DFT results

Task: estimate the DFT-r2SCAN result for Al2 S5 Se1 Zn3 in R3, #146 (ε_biax = +3% in the (0001) plane, all other strains zero).
Answer: median photon energy of the optical transitions 6.757 eV, E_strain 12.80 meV per atom and average in-plane stress (σ_xx + σ_yy)/2 (tensile > 0) 3.198 GPa

Task: estimate the DFT-PBEsol result for Au1 Ca2 I1 O2 in R-3m, #166 (-0.75% (10-10) biaxial strain).
Answer: median photon energy of the optical transitions 6.300 eV, E_strain 0.880 meV per atom and average in-plane stress (σ_xx + σ_yy)/2 (tensile > 0) -0.786 GPa

Q: What does DFT-r2SCAN give for Na2CdBr4 in Cmmm (-0.75% uniaxial strain along [001])?
A: The median photon energy of the optical transitions is 8.844 eV, the E_strain is 0.206 meV per atom and the uniaxial tensile stress (negative in compression) is -0.246 GPa.

Q: What does HSE06+BSE give for B1 Te1 in Fmm2, #42?
A: The median photon energy of the optical transitions is 4.679 eV.

Task: estimate the DFT (LDA) result for Ag1 Al1 O2 in P63/mmc, #194.
Answer: median photon energy of the optical transitions 4.867 eV

Task: estimate the mBJ result for Cd3HgS4 in Amm2 (-1.5% biaxial strain in the (010) plane).
Answer: median photon energy of the optical transitions 6.977 eV

Task: estimate the AM05 result for SbF3 in P63/mmc.
Answer: median photon energy of the optical transitions 6.483 eV

Task: estimate the HSE12 result for Ga2 Mg1 Te4 in Fmm2, #42.
Answer: median photon energy of the optical transitions 5.292 eV

Task: estimate the DFT-PBEsol result for In2 S1 Se2 in I41md, #109 (at 2 GPa).
Answer: median photon energy of the optical transitions 5.014 eV

Task: estimate the MS-PBEl result for Hf1 S2 in P63/mmc, #194.
Answer: median photon energy of the optical transitions 5.455 eV

Q: What does DFT-PBEsol give for NaF5 in I41/amd (at 20 GPa)?
A: The median photon energy of the optical transitions is 1.292 eV.

Q: What does DFT-r2SCAN give for NaCdF3 in R3c (+2% uniaxial strain along [11-20], other dimensions held)?
A: The median photon energy of the optical transitions is 12.65 eV, the E_strain is 1.141 meV per atom and the uniaxial tensile stress (negative in compression) is 1.742 GPa.

Q: What does HLE17 give for low quartz (SiO2)?
A: The median photon energy of the optical transitions is 14.82 eV.

Task: estimate the DFT-r2SCAN result for Ag3 As1 K3 Sb1 in R3m, #160 (at 3 GPa).
Answer: median photon energy of the optical transitions 3.110 eV

Q: What does DFT-r2SCAN give for MgC2 in P42/mnm (+1.6% biaxial strain in the (001) plane)?
A: The median photon energy of the optical transitions is 7.136 eV, the E_strain is 4.288 meV per atom and the average in-plane stress (σ_xx + σ_yy)/2 (tensile > 0) is 3.316 GPa.

Q: What does DFT-r2SCAN give for Li1 Na1 Ra1 S4 Sn1 in I-4, #82 (with the lattice vectors of NaLiRaSnSe4)?
A: The median photon energy of the optical transitions is 6.329 eV.

Task: estimate the SCAN result for K2CaPbI6 in Fm-3m.
Answer: median photon energy of the optical transitions 5.813 eV

Task: estimate the DFT-r2SCAN result for HgMg7S6Se2 in P3m1.
Answer: median photon energy of the optical transitions 7.052 eV

Q: What does DFT-r2SCAN give for As2 Cs1 O8 Ta1 in C2/m, #12?
A: The median photon energy of the optical transitions is 9.543 eV.

Q: What does LAK give for Mg2 N3 P1 in Cmc21, #36 (uniaxially strained by +1.5% along [001])?
A: The median photon energy of the optical transitions is 10.21 eV, the E_strain is 0.926 meV per atom and the uniaxial tensile stress (negative in compression) is 2.263 GPa.

Task: estimate the DFT (LDA) result for S4 Se1 Ti1 in P2/m, #10.
Answer: median photon energy of the optical transitions 1.814 eV

Task: estimate the MS1 result for Ga2 Mg1 N4 Sn1 in Fmm2, #42.
Answer: median photon energy of the optical transitions 6.898 eV

Q: What does mBJ give for Ca3 Mg1 S4 in Cmmm, #65?
A: The median photon energy of the optical transitions is 7.303 eV.

Task: estimate the HSE06+BSE result for Hg1 S1 Si1 in P3m1, #156.
Answer: median photon energy of the optical transitions 2.091 eV

Q: What does DFT-r2SCAN give for As2 Cd1 in I4122, #98 (+2% (110) biaxial strain)?
A: The median photon energy of the optical transitions is 3.225 eV, the E_strain is 5.949 meV per atom and the average in-plane stress (σ_xx + σ_yy)/2 (tensile > 0) is 1.945 GPa.

Q: What does DFT-r2SCAN give for Ca2 Mg1 Mo1 O6 in C2/m, #12?
A: The median photon energy of the optical transitions is 7.564 eV.

Task: estimate the DFT-PBEsol result for In1 Na4 S8 Sc1 Y2 in C2/m, #12 (+1% (100) biaxial strain).
Answer: median photon energy of the optical transitions 5.410 eV, E_strain 1.248 meV per atom and average in-plane stress (σ_xx + σ_yy)/2 (tensile > 0) 1.056 GPa

Q: What does mBJ give for ScSnIO6 in P312?
A: The median photon energy of the optical transitions is 6.223 eV.

Task: estimate the DFT-r2SCAN result for Al4 Mg1 O8 Zn1 in Amm2, #38.
Answer: median photon energy of the optical transitions 13.38 eV

Q: What does revTPSS give for ordered Sc0.25Al0.75N in Amm2, #38 (Amm2 ordering)?
A: The median photon energy of the optical transitions is 7.008 eV.

Task: estimate the rVV10 result for Xe in Im-3m, #229 (at 1 GPa).
Answer: median photon energy of the optical transitions 9.416 eV

Q: What does DFT-PBEsol give for NaCuSe in Cmme (-1% biaxial strain in the (001) plane)?
A: The median photon energy of the optical transitions is 4.644 eV, the E_strain is 0.292 meV per atom and the average in-plane stress (σ_xx + σ_yy)/2 (tensile > 0) is -0.197 GPa.